Simulation summary

When the neutral point defect V_{O} in PrZnSbO in P4/nmm (32-atom cell) is calculated with MVS (remark: doubtful: the cell's symmetry or starting geometry may have kept it from a lower structure), the maximum spin magnetic moment on a single atom is 2.065 Bohr magnetons.

When a sheet of OsO2Cl2 in I4/mmm (2 layers) is calculated with HISS (remark: doubtful), the maximum spin magnetic moment on a single atom is 0.533 Bohr magnetons.

When the (100) surface of FeCoPtNi in I-4m2 (7.3 Å film) is calculated with HSE06, the maximum spin magnetic moment on a single atom is 3.469 Bohr magnetons.

We ran r²SCAN on the point defect Mo_{Co} in PtCoO₂ delafossite (1 in 7) (remark: doubtful: differences from other cells or methods may come from unequal k-meshes, smearings or other settings) and found that its maximum spin magnetic moment on a single atom is 1.631 Bohr magnetons.

When the (101̄0) surface of yttrium iron silicide (Y₂Fe₃Si) in P6₃/mmc (4.4 Å film) is calculated with r²SCAN (remark: doubtful: the result may have an error that comes from the set-up or the analysis), the maximum spin magnetic moment on a single atom is 2.727 Bohr magnetons.

When the (1 0 1) surface of Mg-Ti-Au compound Mg₂TiAu₃ in P4/mmm (6.0 Å film) is calculated with optB86b-vdW+SOC, the maximum spin magnetic moment on a single atom is 0.766 Bohr magnetons and the largest orbital moment magnitude on any atom is 0.006 Bohr magnetons.

When vanadium at the Hf position in barium hafnium oxide (Ba₃Hf₂O₇) in I4/mmm (1 in 4) is calculated with r²SCAN, the maximum spin magnetic moment on a single atom is 0.977 Bohr magnetons.

When manganese platinum oxide (MnPt₂O₆) in P3̄1m is calculated with LDA+U, the maximum spin magnetic moment on a single atom is 3.220 Bohr magnetons.

We ran r2SCAN+D3(BJ) on a freestanding sheet of VSCl in C2/m (1 layer) and found that its maximum spin magnetic moment on a single atom is 1.833 Bohr magnetons.

We ran r²SCAN on the double perovskite Ca₂FeOsO₆ (0 1 0) surface in P2₁/c (5.5 Å film) and found that its maximum spin magnetic moment on a single atom is 3.733 Bohr magnetons.

We ran rVV10 on the point defect Cl_{Se} (site 1 of 6) in TaMo₃Se₆Te₂ in P3m1 (1 in 18) and found that its maximum spin magnetic moment on a single atom is 0.000 Bohr magnetons.

When calcium copper oxide (CaCu₃O₄) in Cmmm is calculated with HSE06 (remark: doubtful), the maximum spin magnetic moment on a single atom is 0.649 Bohr magnetons.